We ran r2SCAN on AgHgPS4 [Pc] and found that its electron band mass is 0.34 m₀.
We ran r2SCAN on cubic BaPtAs and found that its atomic volume is 25.8 Å^3/atom.
When Na2TiN2 [C2/c] is calculated with r2SCAN, the atomic volume is 14.6 Å^3/atom.
When ordered CuTe0.25S0.75 [R-3m] is calculated with r2SCAN+rVV10, the charge-current spin polarization Pj (majority spin positive) is 0.0 %, the vF (rms) is 5.10 10⁵ m/s, the smallest principal plasma frequency is 1.25 eV, the resistivity scaling figure of merit ρ0 × λ is 17.5 10⁻¹⁶ Ω m², the ρ0λ along the optimal transport axis is 12.1 10⁻¹⁶ Ω m² and the resistivity–mean free path product along the least favorable axis is 172.4 10⁻¹⁶ Ω m².
When AsPSe3 [P3] (gap: HSE06, wavelength: 589, thickness: 50) is calculated with r2SCAN with independent particles and HSE06's gap, where absorption reaches 1 per μm (remark: by direct transitions alone, 0.13 eV above the indirect gap), the E(α = 1 μm⁻¹) is 1.69 eV.
We ran r2SCAN on Mg3V2Al18 [Fd-3m] and found that its net magnetic moment μ is 0.00 μB per atom.
We ran DD-r2SCANH with spin-orbit coupling on SrC4O4 [I4/mcm] and found that its difference between the lowest direct and fundamental band gaps (E_dir − Eg) in DD-r2SCANH is 0.32 eV.
When SrGa [Pm-3m] is calculated with LDA, the calculated density is 4.88 g cm⁻³ and the electronic density of states at the Fermi level N(EF) is 0.56 per eV per atom.
When O3-NaScO2 is calculated with PBEsol, the net magnetic moment μ is 0.00 μB per atom.
When PN2H [P2_12_12_1] is calculated with HSE06, the calculated energy gap is 6.21 eV.
We ran PBE on Li2Zn2Ge [I41/amd] and found that its net magnetic moment μ is 0.00 μB per atom.
When LiBeBN2 [Pc] is calculated with r2SCAN, the atomic volume is 9.1 Å^3/atom.
We ran r2SCAN on SrGeF4 [P4/nmm] (remark: without LO-TO splitting) and found that its highest optical phonon frequency at Γ is 531 cm-1.
We ran r2SCAN+rVV10, from the Fermi surface on Sr3In3N [Cmcm] and found that its direction-averaged plasma frequency is 3.81 eV.
We ran r2SCAN on LaPdIn [P-62m] and found that its calculated density is 8.23 g cm⁻³, its energy above the convex hull of competing phases is -45 meV per atom, its cohesive energy is 4.36 eV/atom and its electronic density of states at the Fermi level N(EF) is 0.91 per eV per atom.
When LiIr3 [Imm2] is calculated with phonons alone in PBEsol, at 300 K, the electron MFP at 300 K is 5.8 nm.
We ran r2SCAN+rVV10 on ordered Cs2GeI0.5Cl3.5 [Cm] and found that its net magnetic moment μ is 0.00 μB per atom.
We ran r2SCAN on Na2Ag2Sn [R-3m] and found that its flat-surface absorptance averaged over the solar spectrum is 38 %, its plasmonic quality factor −ε1/ε2 at 633 nm is 0.86, its reflectance R at λ = 633 nm is 65 %, its daylight transmittance at a film thickness of 10 nm is 44 %, its reflectance difference between polarizations at 633 nm is 29 points and its principal plasma energy ratio ħω_p,mid/ħω_p,max is 1.
We ran r2SCAN+rVV10 on HfTaPb5Te [P4/nmm] and found that its atomic volume is 28.0 Å^3/atom.
We ran HSE06 on SnMoO4 [I4_1/a] and found that its calculated energy gap is 2.44 eV.
We ran PBEsol on Tl2CdSiTe4 [I-42m] and found that its atomic volume is 30.3 Å^3/atom.
We ran r2SCAN+rVV10 on RbNaTiTe3 [Cmcm] (remark: without LO-TO splitting) and found that its highest optical phonon frequency at Γ is 314 cm-1.
We ran r2SCAN on Ac2Zr3O9 [Pmma] and found that its net magnetic moment μ is 0.00 μB per atom.
We ran PBEsol on Li2Rh2PdZn [P-6m2] and found that its line resistivity at 8 nm linewidth and 300 K (square cross-section) is 12.6 uOhm cm.